Compound; Symmetry; Case; Method; Computed smallest direct band-gap energy E_g,dir [eV]; experimental value
antifluorite Rb2S; Fm-3m; -; revTPSS; 2.65; -
tetragonal AuCl3Cs perovskite; I4/mmm; geometry optimized at the r²SCAN+rVV10 level; G0W0@HSE06; 1.46; -
BiO8Se2V; P21/c; single point on the r2SCAN geometry; r2SCAN0; 4.59; -
rocksalt AgCl; -; single point on the r2SCAN geometry; DD-RSH-CAM with spin-orbit coupling; 5.48; smallest direct gap 5.15 eV